Computed values

double perovskite Sr2MgUO6 by GW (G0W0 from r2SCAN) -> calculated smallest direct gap 4.30 eV, calculated band gap in the presence of spin-orbit coupling 4.01 eV, calculated smallest direct gap including spin–orbit coupling (SOC) 4.01 eV
chalcopyrite AIS, geometry: r2SCAN by G0W0 from PBE -> calculated smallest direct gap 1.44 eV; vs experiment: band gap 1.9 eV (chalcopyrite, 298 K, low-temperature form)